First-principles data

Formula & Space group & Case & Functional & Remark & Result \\
\hline
hcp Cu & - & (11-20) plane strained biaxially by +3%, remaining dimensions unchanged & PBEsol & without LO-TO splitting & highest zone-center phonon 220 cm⁻¹ \\
Cs2PbSnBr6 & P4/m & - & PBEsol+D3(BJ) & - & hole mass (harmonic mean over directions) 0.131 m_e \\